Computed values

Compound  Space group  System  Method  Remark  Result
(100)-oriented CaMnFeSi₂ surface  I4̄m2, No. 119  3.8 Å film  BLYP  doubtful  density of states within about 0.2 eV of the Fermi energy 0.536 states/eV per atom; spin polarization P close to the Fermi level 18.98 %
(101̄0)-oriented MgYRh surface  P6̄2m, No. 189  18.8 Å film  PBEsol  -  density of states within about 0.2 eV of the Fermi energy 0.513 states/eV per atom
(100)-oriented Hf₂Zr₃Rh₃ surface  Immm, No. 71  8.5 Å film  r2SCAN  -  density of states within about 0.2 eV of the Fermi energy 0.739 states/eV per atom
(001)-oriented RhCo₃Ni₂Al₆ surface  C2/m, No. 12  6.1 Å film  HSE06  -  density of states within about 0.2 eV of the Fermi energy 0.216 states/eV per atom; spin polarization P close to the Fermi level 35.99 %; maximum local spin moment 1.615 μ_B
Zr₂NbIn  -  slab model of the (110) surface, about 12 Å thick  PBEsol  -  density of states within about 0.2 eV of the Fermi energy 1.161 states/eV per atom
(101̄0)-oriented Mg₃Y₃Ir₂Au surface  P6̄2m, No. 189  12.7 Å film  r2SCAN+SOC  -  density of states within about 0.2 eV of the Fermi energy 0.586 states/eV per atom
UCuSb2  P4/nmm  (100) surface, 4.3 Å film  optB86b-vdW+SOC  -  density of states within about 0.2 eV of the Fermi energy 1.816 states/eV per atom; maximum local spin moment 1.386 μ_B; maximum absolute m_orb over all atomic sites 2.535 μ_B
CuBr2  C2/m  sheet, 2 layers  LDA  -  density of states within about 0.2 eV of the Fermi energy 0.674 states/eV per atom